DFT results

Q: What does DFT (r2SCAN) give for GaCo$_8$Hf$_3$ (R3m)?
A: The volume increase of the N-filled structure relative to the unfilled host is 4.6 %, the average binding energy per N atom in the voids is 0.52 eV, the number of N atoms inserted per formula unit is 1, the E$_{hull}$ of the N-filled phase (that phase excluded from the hull) is 243 meV atom⁻¹ and the magnitude of the volume change per added N atom is 7.32 Å^3.